Calculated properties

DFT (r2SCAN) predicts that strontium magnesium tungstate (Sr2MgWO6) (space group I4/m, no. 87) (gap: HSE06, wavelength: 589, thickness: 500) has a calculated Kane energy at the minimum direct band gap of 0.00 eV.
DFT (r2SCAN) gives the (1 0 -2) TbMoO4F surface (space group P21/c, no. 14) an E_surf of 0.5 J/m².